Simulation summary

## V3Co2NiSi3 [P3m1]
MACE-MPA-0 (machine-learned potential) results
G$_{VRH}$: 52.25 GPa
Young's modulus (Voigt–Reuss–Hill average): 139.4 GPa
single-crystal elastic constant C11: 201.4 GPa
single-crystal elastic constant C12: 105.8 GPa
single-crystal elastic constant C13: 105.1 GPa
single-crystal elastic constant C33: 224.1 GPa

## tetragonal ordered Cs$_{0.5}$Rb$_{0.5}$I [#123]
PBE+D3(BJ) results
G$_{VRH}$: 7.88 GPa
Young's modulus (Voigt–Reuss–Hill average): 19.58 GPa
single-crystal elastic constant C11: 22.66 GPa
single-crystal elastic constant C12: 9.72 GPa
single-crystal elastic constant C13: 5.74 GPa

## tetragonal ordered Cd$_{0.5}$Zn$_{0.5}$O [#115]
LDA results
G$_{VRH}$: 23.31 GPa
Young's modulus (Voigt–Reuss–Hill average): 66.20 GPa
single-crystal elastic constant C11: 185.7 GPa
single-crystal elastic constant C12: 91.18 GPa
single-crystal elastic constant C13: 133.0 GPa
single-crystal elastic constant C33: 161.4 GPa

## HfNbN2 [P-3m1]
SevenNet-0 (machine-learned potential) results
G$_{VRH}$: 103.1 GPa
Young's modulus (Voigt–Reuss–Hill average): 277.4 GPa
single-crystal elastic constant C11: 400.8 GPa
single-crystal elastic constant C12: 240.0 GPa
single-crystal elastic constant C13: 226.3 GPa
single-crystal elastic constant C33: 512.0 GPa

## tetragonal BaO$_{6}$SnSrZr [#129]
rigid-ion Morse (force field) results
G$_{VRH}$: 98.39 GPa
Young's modulus (Voigt–Reuss–Hill average): 246.8 GPa
maximum zone-centre vibrational frequency of the computational cell: 956.4 cm-1
ΔE relative to the F$\bar{4}$3m configuration: 3.158 meV atom⁻¹
Voigt-Reuss-Hill Poisson ratio ν$_{VRH}$: 0.254
longitudinal wave speed c$_{L}$ in a polycrystal: 6.936 km s⁻¹

## Ba2TiPbO6 [Amm2]
MACE-MPA-0+D3(BJ) (machine-learned potential) results
G$_{VRH}$: 54.53 GPa
Young's modulus (Voigt–Reuss–Hill average): 137.5 GPa
Voigt-Reuss-Hill Poisson ratio ν$_{VRH}$: 0.261
longitudinal wave speed c$_{L}$ in a polycrystal: 4.905 km s⁻¹
transverse acoustic velocity v$_{T}$ in polycrystalline form: 2.791 km s⁻¹
elastic Debye temperature θ$_{D}$: 375.8 K

## tetragonal ordered MgS$_{0.2}$Se$_{0.8}$ [#119]
PET-OMAD-S (machine-learned potential) results
G$_{VRH}$: 13.28 GPa
Young's modulus (Voigt–Reuss–Hill average): 36.43 GPa
single-crystal elastic constant C11: 69.98 GPa
single-crystal elastic constant C12: 30.67 GPa
single-crystal elastic constant C13: 42.09 GPa
single-crystal elastic constant C33: 57.30 GPa

## trigonal AlAs$_{3}$GaIn [#156]
SevenNet-0 (machine-learned potential) results
G$_{VRH}$: 22.05 GPa
Young's modulus (Voigt–Reuss–Hill average): 58.06 GPa
single-crystal elastic constant C11: 86.27 GPa
single-crystal elastic constant C12: 38.19 GPa
single-crystal elastic constant C13: 32.97 GPa
single-crystal elastic constant C33: 94.57 GPa

## FeCoPdNi [Pmmm]
PET-OMat-S (machine-learned potential) results
G$_{VRH}$: 82.88 GPa
Young's modulus (Voigt–Reuss–Hill average): 215.5 GPa

## monoclinic ordered AlP$_{0.25}$As$_{0.75}$ [#7]
MACE-MPA-0 (machine-learned potential) results
G$_{VRH}$: 37.35 GPa
Young's modulus (Voigt–Reuss–Hill average): 98.12 GPa
Voigt-Reuss-Hill Poisson ratio ν$_{VRH}$: 0.314
empirical-model Hv: 5.640 GPa
longitudinal wave speed c$_{L}$ in a polycrystal: 6.426 km s⁻¹
transverse acoustic velocity v$_{T}$ in polycrystalline form: 3.349 km s⁻¹

## tetragonal O$_{6}$SnSrTi$_{2}$ [#123]
GGA-PBE results
G$_{VRH}$: 96.12 GPa
Young's modulus (Voigt–Reuss–Hill average): 243.3 GPa
single-crystal elastic constant C11: 300.9 GPa
single-crystal elastic constant C12: 108.8 GPa
single-crystal elastic constant C13: 109.3 GPa

## tetragonal Hg$_{2}$Se$_{3}$Zn [#119]
PET-OMat-S+D3(BJ) (machine-learned potential) results
G$_{VRH}$: 16.65 GPa
Young's modulus (Voigt–Reuss–Hill average): 45.13 GPa
single-crystal elastic constant C11: 78.80 GPa
single-crystal elastic constant C12: 29.30 GPa
single-crystal elastic constant C13: 46.34 GPa
single-crystal elastic constant C33: 66.29 GPa

## monoclinic C$_{7}$Mo$_{2}$W$_{5}$ [#8]
PET-OMAD-S (machine-learned potential) results
G$_{VRH}$: 241.9 GPa
Young's modulus (Voigt–Reuss–Hill average): 591.3 GPa
Voigt-Reuss-Hill Poisson ratio ν$_{VRH}$: 0.222
longitudinal wave speed c$_{L}$ in a polycrystal: 7.007 km s⁻¹
transverse acoustic velocity v$_{T}$ in polycrystalline form: 4.188 km s⁻¹
elastic Debye temperature θ$_{D}$: 634.6 K

## trigonal AlGa$_{2}$In$_{3}$P$_{6}$ [#156]
PET-OMat-S+D3(BJ) (machine-learned potential) results
G$_{VRH}$: 36.80 GPa
Young's modulus (Voigt–Reuss–Hill average): 94.30 GPa
single-crystal elastic constant C11: 121.8 GPa
single-crystal elastic constant C12: 50.92 GPa
single-crystal elastic constant C13: 37.20 GPa
single-crystal elastic constant C33: 153.3 GPa

## monoclinic ordered In$_{0.75}$Ga$_{0.25}$N [#6]
PET-OMat-S (machine-learned potential) results
G$_{VRH}$: 63.11 GPa
Young's modulus (Voigt–Reuss–Hill average): 162.5 GPa
Voigt-Reuss-Hill Poisson ratio ν$_{VRH}$: 0.287
empirical-model Hv: 9.529 GPa
longitudinal wave speed c$_{L}$ in a polycrystal: 5.690 km s⁻¹
transverse acoustic velocity v$_{T}$ in polycrystalline form: 3.107 km s⁻¹

## monoclinic CdCu$_{2}$MgO$_{4}$ [#6]
PET-OMat-S (machine-learned potential) results
G$_{VRH}$: 20.58 GPa
Young's modulus (Voigt–Reuss–Hill average): 57.84 GPa
Voigt-Reuss-Hill Poisson ratio ν$_{VRH}$: 0.406
longitudinal wave speed c$_{L}$ in a polycrystal: 4.940 km s⁻¹
transverse acoustic velocity v$_{T}$ in polycrystalline form: 1.969 km s⁻¹
elastic Debye temperature θ$_{D}$: 283.8 K